Intact adsorbed N2O on monoclinic HfO2(001) after fluorination, with 7.6 F atoms/nm² in bridge sites (adsorbate coverage of 0.95 per nm²) was studied in r2SCAN on r2SCAN+rVV10 geometries (remark: one of several forms of this termination; the surface is metastable, as it has a lower form), where its vacuum-level shift upon adsorption (vs. the adsorbate-free surface) equals -0.39 eV.